Simulation summary

With r²SCAN, we obtain for Ti2Nb6Mo [P-1] an elastic constant (C24) of 3.5 GPa, an elastic constant (C25) of -7.1 GPa, an elastic constant (C26) of 6.5 GPa, an elastic constant (C34) of -0.2 GPa, an elastic constant (C35) of 4.2 GPa and an elastic constant (C36) of -7.8 GPa.
With r2SCAN+rVV10, we obtain for CdAg2SiSe3S [Cm] an elastic constant (C11) of 81.7 GPa, an elastic constant (C12) of 38.3 GPa, an elastic constant (C13) of 48.8 GPa, an elastic constant (C22) of 80.1 GPa, an elastic constant (C23) of 47.5 GPa and an elastic constant (C33) of 68.3 GPa.
With r²SCAN, we obtain for Sc3Mg4Au4 [Immm] an elastic constant (C11) of 109 GPa, an elastic constant (C12) of 62.7 GPa, an elastic constant (C13) of 67.6 GPa, an elastic constant (C22) of 121 GPa, an elastic constant (C23) of 64.4 GPa and an elastic constant (C33) of 118 GPa.
With r²SCAN, we obtain for Sn2Ni4Mg3 [P-3m1] an elastic constant (C11) of 202 GPa, an elastic constant (C12) of 83.4 GPa, an elastic constant (C13) of 55.9 GPa, an elastic constant (C33) of 194 GPa, an elastic constant (C44) of 45.6 GPa and an elastic constant (C14) of -28.0 GPa.